Crystal & System & Functional & Remark & Nuclear quadrupole coupling constant C_Q of ⁷¹Ga [MHz] \\
\hline
InGaZnO4 quenched into the amorphous state at 3 K ps⁻¹ & Ga atom (bonded to 4 O; 3.61 Å from the defect) at an O vacancy (charge 0; the missing O was bonded to 3 In; nearest metals In at 1.7 Å, In at 2.1 Å, In at 2.4 Å, Ga at 2.9 Å and Ga at 3.5 Å) & HSE06 on r2SCAN geometries & such values missed their lab check; a learned potential made the glass & 12.5 \\